HSE06 hybrid DFT gives ordered Zn0.25Cd0.25Hg0.5Se0.25S0.5Te0.25 (#6) (remark: doubtful: it includes the strain energy of another functional's geometry) an energy of mixing from Cd2Hg2SeS2Te and Zn2Hg2SeS2Te in the Pm structure of 2.076 meV/atom.